Computed values

crystal; space group; case; theory; vacuum work function [eV]
tetragonal LiAg2Cd; P4/mmm; (110) surface plane, 6.8 Å film; DFT (PBEsol); 4.04
L12 Pd3Sn; -; (111) surface plane, 11.5 Å film; hybrid DFT (HSE06); 4.65